formula  space group  system  theory  remark  result
TaN  P-62m, no. 189  Cl_N, 1 in 18  HSE06  -  density of states within about 0.4 eV of the Fermi level 0.157 states/eV per atom
RhAg7  Fm-3m  -  PBEsol  -  density of states within about 0.4 eV of the Fermi level 0.480 states/eV per atom
HfPtAl  P-62m, no. 189  -  MS2  doubtful: the cells may differ in a second way, such as a distortion that only some of them made, so their differences needn't come from the stated change  density of states within about 0.4 eV of the Fermi level 0.337 states/eV per atom
Mn2Co4AlSi  C2/m, no. 12  -  SOGGA  -  density of states within about 0.4 eV of the Fermi level 0.449 states/eV per atom; spin polarisation near the Fermi level 78.15 %; largest spin moment on one atom 2.759 μB
YNiCuZn  R3m  neutral Y-on-Cu antisite, 32-atom cell  HSE06  -  density of states within about 0.4 eV of the Fermi level 0.499 states/eV per atom
CaAg2Zn9  C2/m, no. 12  -  PBEsol  -  density of states within about 0.4 eV of the Fermi level 0.218 states/eV per atom
Ba2CoZnN  P4/mmm, no. 123  Mg_Zn, 1 in 6  r²SCAN+rVV10  -  density of states within about 0.4 eV of the Fermi level 0.594 states/eV per atom
Sc10Ga3As3  P-62m, no. 189  -  r²SCAN-L  doubtful: the average over energy may be far from the value at the Fermi level itself, and can even change the other way  density of states within about 0.4 eV of the Fermi level 0.693 states/eV per atom
Cr3Si-type Ta3Pt  -  Cu_Pt, 1 in 8  HSE06  -  density of states within about 0.4 eV of the Fermi level 0.734 states/eV per atom
Ti2Rh  I4/mmm, no. 139  Sb_Ti, 10% Sb  r2SCAN  -  density of states within about 0.4 eV of the Fermi level 0.630 states/eV per atom
Ba2GeBi5  I4mm, no. 107  V_Bi⁰ (12-fold site), 32-atom cell  PBEsol  -  density of states within about 0.4 eV of the Fermi level 0.513 states/eV per atom
HfNb2C2  C2/m  Na substituting for Hf, 1 in 7  r²SCAN+SOC  -  density of states within about 0.4 eV of the Fermi level 0.395 states/eV per atom